Calculated properties

1. HfMnAs2 (hafnium manganese arsenide) [P3m1, trigonal]: r2SCAN density 7.24 g/cm³, energy above competing phases 146 meV/atom, cohesive energy 4.54 eV/atom
2. Heusler Co2FeSi: r2SCAN density 7.65 g/cm³, energy above competing phases -44 meV/atom, cohesive energy 5.10 eV/atom, states at Fermi level 0.17 per eV per atom
3. NaLi2As (sodium lithium arsenide) [Fm-3m, cubic]: r2SCAN+rVV10 net magnetic moment 0.0 μB per atom
4. Be3N2 (beryllium nitride) [Ia-3, cubic]: r2SCAN density 2.74 g/cm³, cohesive energy 5.41 eV/atom [observed: density = 2.71 g/cm³ (printed as specific gravity)]
5. Sc2Te2Se [Fddd]: r2SCAN+rVV10 calculated band gap 0.4 eV
6. BiGaO3 (bismuth gallium oxide) [I4/m, tetragonal]: r2SCAN calculated band gap 2.4 eV
7. PdS2O7 [Cmcm, orthorhombic]: r2SCAN+rVV10 formation energy -1.1 eV per atom
8. Mg-Zr-Rh compound MgZrRh2 [Fm-3m, cubic], (331) face: r2SCAN work function 4.0 eV